Calculated properties

We ran SCAN+rVV10 on the (110) facet of triclinic TiCsSeS2 (space group P-1) (13.7 Å thin film) (remark: doubtful: it includes the strain energy of another functional's geometry) and found that its surface energy γ is 0.7 J/m². We ran PBEsol on the (10-10) surface of Mn2Ge (space group P-62m) (16.7 Å film) and found that its surface energy γ is 2.0 J/m². When the (100) surface of BaGaAlTe4 (space group P4/nbm) (4.2 Å film) is calculated with LDA (remark: doubtful: it includes the strain energy of another functional's geometry), the surface energy γ is 0.4 J/m². When the (001) surface of Pd5Se2 (space group C2/c) (10.9 Å film) is calculated with mBEEF (remark: doubtful: it includes the strain energy of another functional's geometry), the surface energy γ is 0.5 J/m². When the (100) facet of tetragonal CoSn2 (cobalt distannide) (space group I4/mcm) (9.4 Å thin film) is calculated with LDA, the surface energy γ is 1.0 J/m². When the (100) facet of monoclinic MoV10 (space group C2/m) (5.3 Å thin film) is calculated with r2SCAN, the surface energy γ is 3.0 J/m². We ran AM05 on the (110) facet of tetragonal Ni2Nb3 (space group I4/mmm) (4.5 Å thin film) (remark: doubtful: it includes the strain energy of another functional's geometry) and found that its surface energy γ is 2.4 J/m². When the (101) facet of tetragonal AgSr2 (space group I4/mcm) (7.9 Å thin film) is calculated with PBEsol, the surface energy γ is 0.5 J/m². We ran r2SCAN on the (101) facet of tetragonal In4Pd5Zr (space group P4/mmm) (13.0 Å thin film) and found that its surface energy γ is 1.3 J/m². We ran MACE-MPA-0 (machine-learned potential) on the (001) facet of orthorhombic Rh3Sr2Sb4 (space group Fmmm) (19.9 Å thin film) and found that its surface energy γ is 0.2 J/m². We ran r2SCAN on the (100) facet of tetragonal ordered Ta0.875Nb0.125 (space group I4/mmm) (7.0 Å thin film) and found that its surface energy γ is 2.5 J/m². We ran PBEsol on the (001) facet of monoclinic NiPt3Ta (space group C2/c) (4.4 Å thin film) and found that its surface energy γ is 2.1 J/m². When the (100) surface of CsBi2F7 (space group Cmmm) (14.5 Å film) is calculated with HSE06, the surface energy γ is 0.2 J/m². When the (100) facet of orthorhombic RbCs2I3 (space group Immm) (5.3 Å thin film) is calculated with PBEsol, the surface energy γ is 0.1 J/m². When the (010) facet of monoclinic Co2La2Ge2N (space group C2/m) (7.9 Å thin film) is calculated with r2SCAN, the surface energy γ is 1.5 J/m². We ran PBEsol on the (010) facet of orthorhombic Al2GaAg3 (space group Pmmn) (17.5 Å thin film) and found that its surface energy γ is 1.1 J/m². We ran HSE06 on the (100) facet of monoclinic Tc2P3 (space group C2/m) (5.1 Å thin film) (remark: doubtful: it includes the strain energy of another functional's geometry) and found that its surface energy γ is 1.3 J/m². When the (001) surface of HfTiGe (space group I4/mmm) (7.4 Å film) is calculated with optPBE-vdW (remark: doubtful: it includes the strain energy of another functional's geometry), the surface energy γ is 1.9 J/m². When the (001) facet of K2NiF4-type potassium tetrafluorozincate (13.0 Å thin film) is calculated with PBEsol, the surface energy γ is 0.2 J/m². We ran PBEsol on the (10-10) facet of hexagonal Fe6Ge2P (space group P-62m) (21.8 Å thin film) and found that its surface energy γ is 2.0 J/m². We ran HSE06 on the (110) facet of cubic GaRu2V (space group Fm-3m) (6.3 Å thin film) (remark: doubtful: it includes the strain energy of another functional's geometry) and found that its surface energy γ is 2.9 J/m². We ran SevenNet-l3i5 (machine-learned potential) on the (100) facet of tetragonal InRh2Hf2 (space group P4/mbm) (11.3 Å thin film) and found that its surface energy γ is 1.3 J/m². When the (010) facet of orthorhombic Ru6V5Si (space group Cmmm) (12.7 Å thin film) is calculated with PBEsol, the surface energy γ is 2.9 J/m². When the (110) facet of orthorhombic Cu2GeSe3 (copper germanium selenide) (space group Cmc21) (11.7 Å thin film) is calculated with OFR2 (remark: doubtful: it includes the strain energy of another functional's geometry), the surface energy γ is 0.4 J/m². When the (110) facet of cubic USb (uranium antimonide) (space group Pm-3m) (13.0 Å thin film) is calculated with r2SCAN, the surface energy γ is 0.6 J/m². We ran r2SCAN+SOC on the (100) facet of tetragonal Au3BaSi (space group I4mm) (9.3 Å thin film) (remark: doubtful: it includes the strain energy of another functional's geometry) and found that its surface energy γ is 0.7 J/m². When the (100) surface of SrCuZn3 (space group Cmcm) (9.0 Å film) is calculated with r2SCAN, the surface energy γ is 0.9 J/m². We ran SevenNet-l3i5 (machine-learned potential) on the (001) facet of orthorhombic Ga6ZnMg5 (space group Immm) (12.7 Å thin film) and found that its surface energy γ is 0.4 J/m². When the (100) surface of Fe5Co4Ge (space group C2/m) (23.0 Å film) is calculated with PET-OMat-S (machine-learned potential), the surface energy γ is 2.7 J/m². When the (010) facet of orthorhombic Sc4CP2 (space group Pbam) (5.2 Å thin film) is calculated with r2SCAN, the surface energy γ is 1.7 J/m². When the (11-20) facet of rhombohedral AgMgCl3 (space group R-3) (6.5 Å thin film) is calculated with SOGGA (remark: doubtful: it includes the strain energy of another functional's geometry), the surface energy γ is 0.2 J/m². When the (110) surface of Ca2Ni3O8 (space group C2/m) (15.0 Å film) is calculated with r2SCAN+rVV10, the surface energy γ is 1.4 J/m².